r2SCAN+rVV10 predicts that the reaction Ga(CH3COO)* + F* + CH3COOH(g) → Ga(CH3COO)2* + HF(g) at a top Ga atom (originally bonded to 3 F and 2 O) on fluorinated β-phase Ga2O3(010) with 11.6 F per square nanometre (1.37 nm² surface cell) (remark: not checked against measurements; a state may be metastable; the surface is metastable, as it has a lower form) has an energy change on ligand uptake of -0.69 eV.
rev-vdW-DF2//r2SCAN+rVV10 predicts that the reaction HfH* + F* + SiH4(g) → HfH2* + SiH3F(g) at a top Hf atom (originally bonded to 6 F) on amorphous HfF4 (1.39 nm² cell) (remark: not checked against measurements; one site of one small amorphous model) has an energy change on ligand uptake of 0.54 eV.
rev-vdW-DF2//r2SCAN+rVV10 gives the reaction Al(C2H5)2* + F* + C2H6(g) → Al(C2H5)3* + HF(g) at a top Al atom (originally bonded to 4 F and 2 O) on non-crystalline AlOF (on a reconstructed surface, cell area 1.39 nm²) (remark: not checked against measurements; a state may be metastable; one site of one small amorphous model) an energy change on ligand uptake of 3.94 eV.
ωB97M-V//r2SCAN+rVV10 predicts that the reaction Al(CH3)* + F* + Al(CH3)3(g) → Al(CH3)2* + AlF(CH3)2(g) at a top Al atom (originally bonded to 2 O and 2 F) on F-covered amorphous Al2O3 (7.2 F atoms/nm²) (1.11 nm² surface cell) (remark: not checked against measurements; a state may be metastable; one patch of a glass that a learned potential made; the surface is metastable, as it has a lower form) has an energy change on ligand uptake of 0.29 eV.